Computed values

Compound  Case  Theory  Remark  ¹¹⁵In NMR quadrupolar coupling parameter C_Q [MHz]
InGaZnO4 (amorphous)  In atom (bonded to 5 O; 3.68 Å from the defect) at interstitial H (charge +1; as a hydroxyl; nearest metals Zn at 2.5 Å, Zn at 2.5 Å, In at 2.6 Å, In at 2.8 Å and In at 3.1 Å)  LAK on r2SCAN geometries  such values missed their lab check, which had only other elements; a learned potential made the glass; includes a lasting rearrangement of the glass; the sign means little, as η is near 1  216